Formula	Symmetry	Case	Functional	Remark	Result
Ni2GeO4	Fd-3m	at 7.5 GPa	mBEEF	-	total magnetic moment per atom 0.57 μB/atom
ZnAgPS2O2	C2	-	r2SCAN	-	average electron effective mass 0.33 mₑ
CuAg2BaF8	I-4	-	MS1	-	density of states within about 0.4 eV of the Fermi energy 0.218 states/eV per atom; spin polarisation in the vicinity of the Fermi level 14.81 %; maximum atom-resolved spin moment 0.747 μB
Pt2Co9Fe	P3m1	+3% biaxial strain in the (11-20) plane	MACE-MPA-0 (machine-learned potential)	-	mean atomic volume 12.6 Å^3/atom
MnB2	P6/mmm	on the lattice of NbB2	r2SCAN	-	average nearest-neighbor distance 2.008 Å; mean Mn-site bond distance (CN = 12) 2.442 Å
MnTl2FCl3	Immm	-	PBEsol	not the ground state	B_0 34 GPa
Hf2VC2N	Imm2	-	r2SCAN	-	mean atomic volume 11.2 Å^3/atom
CoNiCu3	Cm	+5.4% shear strain between [001] and [010]	PBEsol	-	density of states within about 0.4 eV of the Fermi energy 0.704 states/eV per atom; spin polarisation in the vicinity of the Fermi level -47.64 %; maximum atom-resolved spin moment 1.637 μB; strain energy 11.56 meV per atom; σ_shear 6.256 GPa